DFT results

amorphous In-Ga-Zn oxide (In:Ga:Zn = 1:1:2), O atom (bonded to 2 In, 1 Ga and 1 Zn; to 1 In, 1 Ga and 1 Zn without the defect; 3.80 Å from the defect) at interstitial H (charge -1; as a hydroxyl; nearest metals Zn at 2.4 Å, In at 2.6 Å, In at 2.7 Å, Ga at 2.9 Å and Zn at 2.9 Å)
functional: LAK on r2SCAN geometries
remark: such values missed their lab check; a learned potential made the glass; it may ionize in a larger cell; metals trap two of the electrons, and in HSE06 such forms are almost never as stable as charge +1; includes a lasting rearrangement of the glass
quadrupole coupling C_Q of ¹⁷O: 2.65 MHz